At the HSE06 level, interstitial Y in diamond cubic Si (space group Fd-3m) (charge +1, spin 1, about C3v symmetry, nucleus: Si with 4 Si at 2.31 to 2.35 Å, 4.87 Å from the atom with the most spin, mean of 3 alike) (remark: the ground state is unsure) shows a Voronoi atomic spin population ρ of 0.006 electrons, a s-projected spin magnetization within the atom's PAW sphere of 0.002 electrons, an integrated p spin density inside the atomic PAW sphere of -0.002 electrons and a d contribution to the site's PAW-sphere spin magnetisation of 0.001 electrons.
According to r²SCAN on HSE06 geometries, the complex formed by a vacant carbon site and arsenic at the silicon position in 4H-carborundum (4H polytype, charge 0, spin 1/2, on the hexagonal site of Si and the quasi-cubic site of C, about Cs symmetry, nucleus: Si with 4 C at 1.88 to 1.90 Å, 3.06 Å from the atom with the most spin, mean of 2 alike) has a Voronoi atomic spin population ρ of 0.018 electrons.
At the PBEsol on HSE06 geometries level, interstitial tantalum in β-trisilicon tetranitride (charge +3, spin 1, about S6 symmetry, nucleus: Si with 4 N at 1.73 to 1.75 Å, 5.77 Å from the atom with the most spin, mean of 6 alike) shows a Voronoi atomic spin population ρ of 0.001 electrons.
According to r²SCAN on HSE06 geometries, the complex formed by interstitial hydrogen and aluminum at the hafnium position in monoclinic hafnium dioxide (space group P2_1/c, No. 14) (charge +1, spin 1/2, about C1 symmetry, nucleus: Hf with 7 O at 2.03 to 2.20 Å, 2.2 Å from the atom with the most spin) (remark: a lower, rearranged state exists) has a Voronoi atomic spin population ρ of -0.011 electrons.